Formula; Case; Method; Remark; Result
wurtzite-type GaN with scandium substituted on 8.33% of the cation sites; (0001) film at +2% biaxial strain, one quasi-random Ga44Sc4N48 cell, single domain; DFT (r2SCAN); not checked against measurements; "elastic stiffness C11 306 GPa; elastic stiffness C12 107 GPa; elastic stiffness C13 96 GPa; elastic stiffness C33 310 GPa; elastic stiffness C44 95 GPa"
vacancy-compensated Be-doped wurtzite Al0.67Sc0.33N (Be on 18.8% of cation sites, vacancies on 6.25% of N sites); stress-free, one quasi-random Al23Sc16Be9N45 cell, single domain; DFT (PBEsol); not checked against measurements; "elastic stiffness C11 238 GPa; elastic stiffness C12 135 GPa; elastic stiffness C13 114 GPa; elastic stiffness C33 150 GPa; elastic stiffness C44 94 GPa"
polar o-Hf0.5Zr0.5O2 with 12.5% of the cations replaced by Yb and 3.12% of the O sites left vacant as compensation; stress-free, one quasi-random Hf14Zr14Yb4O62 cell, single domain, axis 1 the long one and 3 along the polarization as counted from fluorite; DFT-LDA; not checked against measurements; "elastic stiffness C11 356 GPa; elastic stiffness C22 398 GPa; elastic stiffness C33 401 GPa; elastic stiffness C23 143 GPa; elastic stiffness C13 133 GPa; elastic stiffness C12 161 GPa"
Pca2_1 ZrO2:(Al,Ge) with 12.5% Al and 6.25% Ge on the cation sublattice and 3.12% charge-compensating V_O on the O sublattice; stress-free, one quasi-random Zr26Al4Ge2O62 cell, single domain, axis 1 the long one and 3 along the polarization as counted from fluorite; DFT-LDA; "not checked against measurements; the polar phase is strongly distorted"; "elastic stiffness C11 256 GPa; elastic stiffness C22 351 GPa; elastic stiffness C33 330 GPa; elastic stiffness C23 128 GPa; elastic stiffness C13 89 GPa; elastic stiffness C12 116 GPa"
wurtzite-structure GaN containing 12.5 at.% strontium and 12.5 at.% tin relative to total cations; stress-free, one quasi-random Ga36Sr6Sn6N48 cell, single domain; DFT (r2SCAN); "not checked against measurements; the gap is narrow, which makes responses unsure"; "elastic stiffness C11 258 GPa; elastic stiffness C12 114 GPa; elastic stiffness C13 93 GPa; elastic stiffness C33 274 GPa; elastic stiffness C44 69 GPa"
polar orthorhombic (Pca21) ZrO2 with Se on 1.56% of the anion sites; stress-free, Zr32O63Se cell, single domain, axis 1 the long one and 3 along the polarization as counted from fluorite; DFT (PBEsol); not checked against measurements; "elastic stiffness C11 352 GPa; elastic stiffness C22 355 GPa; elastic stiffness C33 344 GPa; elastic stiffness C23 122 GPa; elastic stiffness C13 106 GPa; elastic stiffness C12 146 GPa"
wurtzite Al0.67Sc0.33N with La on 8.33% of the cation sites; (0001) film at +1% biaxial strain, one quasi-random Al28Sc16La4N48 cell, single domain; r2SCAN+rVV10; not checked against measurements; "elastic stiffness C11 247 GPa; elastic stiffness C12 133 GPa; elastic stiffness C13 121 GPa; elastic stiffness C33 198 GPa; elastic stiffness C44 87 GPa"
polar o-ZrO2 with 6.25% of the cations replaced by Sc and 1.56% of the O sites left vacant as compensation; (001) film at -1% biaxial strain, one quasi-random Zr30Sc2O63 cell, single domain, axis 1 the long one and 3 along the polarization as counted from fluorite; DFT (PBEsol); not checked against measurements; "elastic stiffness C11 385 GPa; elastic stiffness C22 374 GPa; elastic stiffness C33 382 GPa; elastic stiffness C23 136 GPa; elastic stiffness C13 125 GPa; elastic stiffness C12 168 GPa"
wurtzite-structure AlN containing 8.33 at.% zinc and 8.33 at.% tin relative to total cations; stress-free, one quasi-random Al40Zn4Sn4N48 cell, single domain; hybrid DFT (HSE06); not checked against measurements; "elastic stiffness C11 373 GPa; elastic stiffness C12 135 GPa; elastic stiffness C13 108 GPa; elastic stiffness C33 351 GPa; elastic stiffness C44 108 GPa"
wurtzite Al0.67Sc0.33N with Y on 16.7% of the cation sites; (0001) film at +1% biaxial strain, one quasi-random Al24Sc16Y8N48 cell, single domain; DFT-LDA; not checked against measurements; "elastic stiffness C11 255 GPa; elastic stiffness C12 159 GPa; elastic stiffness C13 133 GPa; elastic stiffness C33 141 GPa; elastic stiffness C44 107 GPa"
wurtzite-structure AlN containing 8.33 at.% zinc and 8.33 at.% hafnium relative to total cations; (0001) film at -1% biaxial strain, one quasi-random Al40Zn4Hf4N48 cell, single domain; DFT (PBEsol); not checked against measurements; "elastic stiffness C11 352 GPa; elastic stiffness C12 151 GPa; elastic stiffness C13 118 GPa; elastic stiffness C33 323 GPa; elastic stiffness C44 93 GPa"
polar orthorhombic (Pca21) HfO2 with Gd on 6.25% of the cation sites and compensating vacancies on 1.56% of the O sites; (001) film at -2% biaxial strain, one quasi-random Hf30Gd2O63 cell, single domain, axis 1 the long one and 3 along the polarization as counted from fluorite; DFT (PBEsol); not checked against measurements; "elastic stiffness C11 427 GPa; elastic stiffness C22 383 GPa; elastic stiffness C33 404 GPa; elastic stiffness C23 144 GPa; elastic stiffness C13 141 GPa; elastic stiffness C12 191 GPa"